Compound, Symmetry, Method, Incompressibility [GPa]
CoP, Pnma, r²SCAN, 200
KSc3O5, Cmcm, r2SCAN+rVV10, 134
Ra₅Sb₄Te₃, P3̄m1, r2SCAN+rVV10, 33
Rb₄NaIn₂TaSe₈, P4₂/nmc, r2SCAN+rVV10, 23
Nb₂Si, Fddd, r²SCAN, 201
GdBi₃₀CrSe₄₀S₈, P1, r2SCAN+rVV10, 31
Sc₅O₄N₂, P3̄m1, r²SCAN, 177
PdPtSe₂, P4₂/m, r²SCAN, 114